| Crystal | Symmetry | System | Theory | Remark | Result |
|---|---|---|---|---|---|
| Ba₂InTe₄ | P2₁/m | neutral Te-on-In antisite (TeIn), periodic cell with 28 atoms | r²SCAN | doubtful: the cells may differ in a second way, such as a distortion that only some of them made, so their differences needn't come from the stated change | electronic DOS in a window of about ±0.4 eV centered on the Fermi energy 0.115 states/eV per atom |
| Sc₃RuGa₂Al₃ | P31m | neutral interstitial Ru (Ruᵢ), periodic cell with 27 atoms | HISS | - | electronic DOS in a window of about ±0.4 eV centered on the Fermi energy 0.319 states/eV per atom |
| Hf₅FeSb₂ | C2/c | - | r2SCAN+rVV10 | - | electronic DOS in a window of about ±0.4 eV centered on the Fermi energy 0.878 states/eV per atom |
| Ru3IrNiAl5 | P4mm | Cu substituting for Ni, 1 in 4 | AM05 | - | electronic DOS in a window of about ±0.4 eV centered on the Fermi energy 0.482 states/eV per atom |
| SnSi₃CGe₃ | Pmm2 | neutral C vacancy (VC), periodic cell with 32 atoms | GFN1-xTB (tight binding) | - | electronic DOS in a window of about ±0.4 eV centered on the Fermi energy 0.274 states/eV per atom |
| Ta₂Nb₅ | I4/mmm | - | HSE | - | electronic DOS in a window of about ±0.4 eV centered on the Fermi energy 1.170 states/eV per atom |
| MnNi5 | Fmmm | - | r2SCAN+rVV10 | doubtful | electronic DOS in a window of about ±0.4 eV centered on the Fermi energy 1.018 states/eV per atom; spin polarization near the Fermi level -66.13 %; largest atomic spin magnetic moment 3.654 μB |
| A15 triniobium aluminide | Pm3̄n | Li-for-Al substitution (LiAl), Li doping level: 12.5% | HSE12s | - | electronic DOS in a window of about ±0.4 eV centered on the Fermi energy 1.014 states/eV per atom |
| Ti₈Al₃Ga₃ | C2/m | - | LDA | - | electronic DOS in a window of about ±0.4 eV centered on the Fermi energy 0.616 states/eV per atom |
| Sc₅TiIn₆ | Immm | - | SOGGA | - | electronic DOS in a window of about ±0.4 eV centered on the Fermi energy 0.836 states/eV per atom; spin polarization near the Fermi level 0.59 %; largest atomic spin magnetic moment 1.006 μB |
| HfCuSn | I4/mmm | - | r²SCAN | - | electronic DOS in a window of about ±0.4 eV centered on the Fermi energy 0.349 states/eV per atom |
| L12 Pt₃Sn | Pm3̄m | Lu-for-Sn substitution (LuSn), substitution level 1/8 | HSE | - | electronic DOS in a window of about ±0.4 eV centered on the Fermi energy 0.286 states/eV per atom |